Simulation summary

compound & space group & case & functional & remark & result \\
\hline
WCuAl & P3112 & (0001) surface, 6.4 Å film & r2SCAN+SOC & - & density of states N(E) averaged over approximately E$_F$ ± 0.2 eV 0.673 states/eV per atom \\
(0 0 1)-oriented FeCo$_6$Ni$_5$ surface & #71 & 10.3 Å thick layer & GGA-PBEsol & - & density of states N(E) averaged over approximately E$_F$ ± 0.2 eV 1.248 states/eV per atom; spin polarization ratio near the Fermi energy -70.01 %; maximum spin magnetic moment on a single atom 2.521 μ_B \\
PdNi$_4$ & - & thin (110)-oriented layer, ~9 Å thick ({100} of the parent cubic lattice), outermost Pd replaced by Au & DFT-LDA & - & density of states N(E) averaged over approximately E$_F$ ± 0.2 eV 1.686 states/eV per atom; spin polarization ratio near the Fermi energy -81.04 %; maximum spin magnetic moment on a single atom 0.719 μ_B \\
V$_4$Rh$_5$ & - & thin (100)-oriented layer, ~8 Å thick ({110} of the parent cubic lattice), outermost Rh replaced by Co & r2SCAN meta-GGA & doubtful & density of states N(E) averaged over approximately E$_F$ ± 0.2 eV 1.010 states/eV per atom; spin polarization ratio near the Fermi energy -5.87 %; maximum spin magnetic moment on a single atom 1.482 μ_B \\
(11$\bar{2}$0)-oriented ordered Zr$_{0.5}$Ti$_{0.5}$B$_2$ surface & #191 & 4.6 Å thick layer & r2SCAN+D3(BJ) & doubtful & density of states N(E) averaged over approximately E$_F$ ± 0.2 eV 0.373 states/eV per atom \\
(0 0 1)-oriented Sc$_5$S$_2$ surface & #15 & 12.4 Å thick layer & r2SCAN+D3(BJ) & - & density of states N(E) averaged over approximately E$_F$ ± 0.2 eV 1.091 states/eV per atom \\
(0 1 0)-oriented CuIn$_3$ surface & #11 & 11.8 Å thick layer & r2SCAN meta-GGA & - & density of states N(E) averaged over approximately E$_F$ ± 0.2 eV 0.409 states/eV per atom \\
(1 1 0)-oriented W$_2$Rh$_3$Zn surface & #123 & 5.9 Å thick layer & r2SCAN+SOC & - & density of states N(E) averaged over approximately E$_F$ ± 0.2 eV 0.759 states/eV per atom \\
(1 0 0)-oriented SrAu$_2$ZnGa surface & #119 & 12.9 Å thick layer & TASK & - & density of states N(E) averaged over approximately E$_F$ ± 0.2 eV 0.374 states/eV per atom \\
(10$\bar{1}$0)-oriented Al surface & #166 & 10.7 Å thick layer & HSE06 hybrid DFT & - & density of states N(E) averaged over approximately E$_F$ ± 0.2 eV 0.381 states/eV per atom \\
LaPd4Sn2 & P42/mnm & (001) surface, 6.3 Å film & GGA-PBEsol & - & density of states N(E) averaged over approximately E$_F$ ± 0.2 eV 0.731 states/eV per atom \\
MgTi4N5 & Immm & (010) surface, 6.3 Å film & HSE06 hybrid DFT & - & density of states N(E) averaged over approximately E$_F$ ± 0.2 eV 0.190 states/eV per atom \\
(0 1 0)-oriented Sr$_2$CaIr surface & #62 & 9.7 Å thick layer & r2SCAN meta-GGA & - & density of states N(E) averaged over approximately E$_F$ ± 0.2 eV 0.366 states/eV per atom \\
HfTi$_2$Te$_6$ & #162 & - & r2SCAN+SOC & - & density of states N(E) averaged over approximately E$_F$ ± 0.2 eV 0.415 states/eV per atom \\
(1 1 0)-oriented Pt$_5$In$_2$ surface & #66 & 11.9 Å thick layer & r2SCAN+SOC & - & density of states N(E) averaged over approximately E$_F$ ± 0.2 eV 0.536 states/eV per atom \\
La$_2$AsSe & #123 & - & r2SCAN+SOC & - & density of states N(E) averaged over approximately E$_F$ ± 0.2 eV 0.380 states/eV per atom; avg. Fermi velocity v$_F$ 6.691 10⁵ m/s \\
(0 0 1)-oriented RuAl$_{12}$ surface & #204 & 7.5 Å thick layer & GGA-PBEsol & - & density of states N(E) averaged over approximately E$_F$ ± 0.2 eV 0.418 states/eV per atom \\
Hf4C3N & P4/mmm & (110) surface, 6.9 Å film & r2SCAN meta-GGA & - & density of states N(E) averaged over approximately E$_F$ ± 0.2 eV 0.171 states/eV per atom \\
ScAu$_5$ & #189 & - & SG4 & - & density of states N(E) averaged over approximately E$_F$ ± 0.2 eV 0.507 states/eV per atom \\
PtNb2Se6 & C2/m & sheet, 1 layer & HSE06+D3(BJ) & - & density of states N(E) averaged over approximately E$_F$ ± 0.2 eV 0.144 states/eV per atom \\
Rh3Ni7 & C2/m & (100) surface, 12.7 Å film & GGA-PBEsol & - & density of states N(E) averaged over approximately E$_F$ ± 0.2 eV 1.745 states/eV per atom; spin polarization ratio near the Fermi energy -40.45 %; maximum spin magnetic moment on a single atom 0.869 μ_B \\
Y3RhPd2In2Sn & Amm2 & (010) surface, 13.2 Å film & GGA-PBEsol & - & density of states N(E) averaged over approximately E$_F$ ± 0.2 eV 0.700 states/eV per atom \\
La$_2$BiTe & #141 & - & HSE06 hybrid DFT & - & density of states N(E) averaged over approximately E$_F$ ± 0.2 eV 0.397 states/eV per atom \\
Ru2Co3 & - & (100) film, about 11 Å thick ({211} on the underlying cubic axes), with Ag for the outermost Ru & GGA-PBEsol & doubtful & density of states N(E) averaged over approximately E$_F$ ± 0.2 eV 1.390 states/eV per atom; spin polarization ratio near the Fermi energy -17.77 %; maximum spin magnetic moment on a single atom 1.509 μ_B \\
Zr$_2$Si & #139 & - & HSE06 hybrid DFT & - & density of states N(E) averaged over approximately E$_F$ ± 0.2 eV 0.500 states/eV per atom \\
In3AlP4 & R-3m & (11-20) surface, 9.5 Å film & rVV10 & - & density of states N(E) averaged over approximately E$_F$ ± 0.2 eV 0.335 states/eV per atom \\
(11$\bar{2}$0)-oriented RuNi$_2$Cu surface & #160 & 3.8 Å thick layer & HSE06 hybrid DFT & doubtful & density of states N(E) averaged over approximately E$_F$ ± 0.2 eV 0.263 states/eV per atom \\
Y5Pd4In & P4/mmm & (101) surface, 3.4 Å film & rev-vdW-DF2 & - & density of states N(E) averaged over approximately E$_F$ ± 0.2 eV 1.011 states/eV per atom \\
U2PtC2 & I4/mmm & - & MVS & - & density of states N(E) averaged over approximately E$_F$ ± 0.2 eV 1.308 states/eV per atom; spin polarization ratio near the Fermi energy 84.93 %; maximum spin magnetic moment on a single atom 1.817 μ_B \\
(1 0 0)-oriented IrCu$_3$ surface & #129 & 8.0 Å thick layer & DFT-LDA & - & density of states N(E) averaged over approximately E$_F$ ± 0.2 eV 0.594 states/eV per atom \\
PdCuSn & #139 & - & HSE06 hybrid DFT & - & density of states N(E) averaged over approximately E$_F$ ± 0.2 eV 0.296 states/eV per atom \\
Sr2CuFeO3S & P4/nmm & (100) surface, 9.6 Å film & r2SCAN meta-GGA & - & density of states N(E) averaged over approximately E$_F$ ± 0.2 eV 0.102 states/eV per atom; spin polarization ratio near the Fermi energy -17.73 %; maximum spin magnetic moment on a single atom 3.906 μ_B \\